Q: What does rVV10 give for AlBiSe (P21/m) (-2.4% uniaxial strain along [010])?
A: The calculated E_gap is 0.0 eV.

Task: estimate the GGA-PBEsol result for NbRb₂CsSe₃Te (Cm) (+3% [010] uniaxial strain).
Answer: strain energy Es 1.317 meV/atom and uniaxial stress (tension positive) 0.345 GPa

Task: estimate the r²SCAN result for MoSi2-type PdTi₂.
Answer: frequency of the lowest Γ-point optical mode (negative values denote imaginary frequencies) 152.0 cm-1, basal-plane ρe-ph at 300 K 13.82 μΩ cm, c-axis electron-phonon resistivity at 300 K 20.00 μΩ cm, electron-phonon coupling constant λ 0.296 and mean free path of electrons at 300 K 7.827 nm

Task: estimate the PBEsol+D3(BJ) result for magnesium monoxide (shear strain of +4.5% between the [001] and [110] directions).
Answer: calculated direct gap Eg,dir 4.492 eV
Measurements on unstrained MgO (rock-salt, Fm-3m) find a band gap of 7.8 eV (approximate).

Task: estimate the DD-RSH-CAM result for RbCsTe (P4/nmm) ((001) in-plane biaxial strain of -1.5%).
Answer: calculated direct gap Eg,dir 3.726 eV

Q: What does GGA-PBEsol give for Cd₄SSe₃ (R3m) ((0001) in-plane biaxial strain of +1%)?
A: The frequency of the lowest Γ-point optical mode (negative values denote imaginary frequencies) is 28.10 cm-1.

Task: estimate the BLYP result for In₂Cu₂Co (P3m1) (remark: doubtful).
Answer: magnetic moment 0.2 μB/atom

Task: estimate the HSE result for Cu₅Nb (Cmmm).
Answer: calculated E_gap 0.0 eV